Simulation summary

We ran PET-OMAD-S (machine-learned potential) on ZrNiGe2 (Pmn21) (+1.5% biaxial strain in the (001) plane) and found that its strain energy per atom is 5.621 meV per atom and its half-trace of the in-plane stress tensor (compression negative) is 3.726 GPa.

When ordered Mo0.5W0.5N (P3m1, #156) (under biaxial strain of -1% in the (10-10) plane) is calculated with PET-OMAD-S (machine-learned potential), the strain energy per atom is 3.533 meV per atom and the half-trace of the in-plane stress tensor (compression negative) is -5.923 GPa.

When MgCdZn4O6 (P3m1) (+0.5% uniaxial strain along [1-100]) is calculated with MACE-MPA-0 (machine-learned potential), the strain energy per atom is 0.102 meV per atom and the uniaxial normal stress (compression negative) is 0.497 GPa.

When SnGa2CdO6 (P-3m1, #164) (under biaxial strain of +2% in the (0001) plane) is calculated with PBE+D3(BJ), the strain energy per atom is 3.737 meV per atom and the half-trace of the in-plane stress tensor (compression negative) is 1.660 GPa.